Computed values

compound	symmetry	method	result
Co$_4$LaB	P6/mmm	r²SCAN	B atomic magnetic moment μ(B) -0.08 μB
europous carbonate	Pnma	r²SCAN	Eu atomic magnetic moment μ(Eu) 6.79 μB
NpY$_2$CeO$_8$	Pmmm	r²SCAN+U	Np atomic magnetic moment μ(Np) 1.14 μB
TiMn$_3$Cu$_2$S$_8$	R-3m	r²SCAN	Cu atomic magnetic moment μ(Cu) -0.12 μB; Mn atomic magnetic moment μ(Mn) 3.60 μB; Ti atomic magnetic moment μ(Ti) 0.28 μB
Np$_2$InF$_8$	C2/m	r²SCAN	Np atomic magnetic moment μ(Np) 3.06 μB
YCrAl5	P4/mmm	r²SCAN	Y atomic magnetic moment μ(Y) -0.04 μB; Cr atomic magnetic moment μ(Cr) 2.76 μB
PuPa$_2$Ca$_3$As$_6$	C2/m	r²SCAN+rVV10	Pa atomic magnetic moment μ(Pa) 0.34 μB; Pu atomic magnetic moment μ(Pu) 4.83 μB
V$_2$CuS$_4$	F-43m	r²SCAN	V atomic magnetic moment μ(V) 1.44 μB
Li5CrF8	Cmmm	r²SCAN+U	Cr atomic magnetic moment μ(Cr) 2.39 μB
CrV$_2$Ge$_6$	C222	r²SCAN	V atomic magnetic moment μ(V) -0.08 μB; Cr atomic magnetic moment μ(Cr) 2.47 μB
chromium selenide bromide	Pmmn	r²SCAN+rVV10	Cr atomic magnetic moment μ(Cr) 2.91 μB; Se atomic magnetic moment μ(Se) -0.15 μB
VSbTe$_4$	C2/m	r²SCAN+rVV10	V atomic magnetic moment μ(V) 1.78 μB; Sb atomic magnetic moment μ(Sb) 0.04 μB
Al$_6$Au$_{12}$Mn	R-3	r²SCAN	Mn atomic magnetic moment μ(Mn) 4.35 μB
IrNi$_2$Co$_7$	C2/m	r²SCAN	Ni atomic magnetic moment μ(Ni) 0.77 μB; Ir atomic magnetic moment μ(Ir) 0.69 μB
PuNp$_2$Na$_3$S$_6$	C2/m	r²SCAN	Np atomic magnetic moment μ(Np) 3.62 μB; Pu atomic magnetic moment μ(Pu) 4.81 μB
EuTiN2	Pmmn	r²SCAN	Eu atomic magnetic moment μ(Eu) 6.58 μB; Ti atomic magnetic moment μ(Ti) 0.07 μB